Computed values

We ran rVV10 on GeAs2S2Te2 [R3m] and found that its reciprocal of the direction-averaged inverse hole effective mass is 0.499 m_0. We ran PBEsol+D3 on w-AlN and found that its reciprocal of the direction-averaged inverse hole effective mass is 0.641 m_0. When Rb4PtNiH4 [P4/mmm] is calculated with DFT-PBE (remark: doubtful: the gap is so narrow that the bands may be inverted), the reciprocal of the direction-averaged inverse hole effective mass is 3.400 m_0. When Cd5ZnS3Se3 [P3m1] is calculated with DFT-PBEsol, the reciprocal of the direction-averaged inverse hole effective mass is 0.258 m_0, the Hill shear modulus is 17.84 GPa, the Young's modulus E in the Hill approximation is 48.55 GPa, the c11 is 86.23 GPa and the c12 is 44.97 GPa. We ran DFT (LDA) on InGaAlSb3 [Imm2] (remark: doubtful: the gap is so narrow that the bands may be inverted) and found that its reciprocal of the direction-averaged inverse hole effective mass is 0.058 m_0. We ran DFT-PBEsol on YCuOS [P-6m2] and found that its reciprocal of the direction-averaged inverse hole effective mass is 1.405 m_0. When YScAl2N4 [P2/m] is calculated with optB88-vdW, the reciprocal of the direction-averaged inverse hole effective mass is 0.471 m_0. We ran DFT-r2SCAN on SnSc2Te4 [I-4m2] and found that its reciprocal of the direction-averaged inverse hole effective mass is 0.444 m_0.